DFT results

Crystal; Symmetry; System; experimental value; Theory; Calculated E_gap [eV]
half-Heusler MnPdSb; F-43m; spins alternating (001) planes; -; AM05; 0.00
tellurium (Te); Pm-3m, No. 221; under 4 GPa pressure; Te (trigonal) at ambient pressure: band gap = 0.32 eV (low (cryogenic) temperature); WC; 0.00
lithium selenoindate (LiInSe₂); I4/mcm, No. 140; -; LiInSe2 (Pna21): band gap = 2.83 eV (298 K); SCAN; 1.76
PtTiSi; F-43m, No. 216; -0.8% equibiaxial strain in (001); -; PBE0; 2.32
In₂PAs; P-4m2, No. 115; +4.5% [110]/[001] shear strain; -; DFT-PBE; 0.00
zinc-blende scandium(III) nitride; F-43m, No. 216; -; ScN (Fm-3m): band gap = 0.9 eV; B3LYP; 4.07
GeSnS2Se2; -; sheet; -; hybrid DFT (HSE06); 0.99
PbGeO2; Cm; -; -; DFT-PBE; 1.51